Crystal & Symmetry & Method & Calculated energy gap [eV] \\
\hline
La3N2 & R-3m & rVV10 & 0.00 \\